Compound, Symmetry, System, Method, Remark, Result
monoclinic HfO2, P21/c, "W on Hf's site next to Y on Hf's site, charge -1, spin 1, about C1 symmetry, nucleus: Hf with 7 O at 2.05 to 2.25 Å, 3.41 Å from the atom with the most spin", HSE06, hardly checked against measurements for such a metal; the isotropic part lacks core polarization, ¹⁷⁷Hf Fermi contact hyperfine interaction 7.63 MHz; ¹⁷⁷Hf anisotropic hyperfine parameter b (A∥ = a + 2b) -0.23 MHz
a free-standing (010) film of 6 cation layers cut from antipolar orthorhombic (Pbca) Hf0.5Zr0.5O2, -, "indexed on a 10.0 × 5.2 × 5.1 Å cell, Hf and Zr in alternate planes, with 2 H2O taken up on each face per 51 Å² cell", r2SCAN on r2SCAN+rVV10 geometries, the same calculation in r2SCAN+rVV10 missed its lab check; the bare film is only metastable, "energy of adsorption on the initially bare film, per H₂O (negative when energetically favoured) -2.227 eV"